Calculated properties

## yttrium aluminum garnet (Y3Al5O12), point defect Rh(Al), Wyckoff 16a site, 6-fold coordinated by O, mean neighbour distance 1.92 Å
DD-RSH-CAM results
shortest Rh–O bond length, q = +4: 1.90 Å
rhodium displacement from the lattice site in the +4 charge state: 0.04 Å
shortest Rh–O bond length, q = +2: 1.91 Å
rhodium displacement from the lattice site in the +2 charge state: 0.00 Å
shortest Rh–O bond length, q = +1: 1.94 Å
rhodium displacement from the lattice site in the +1 charge state: 0.00 Å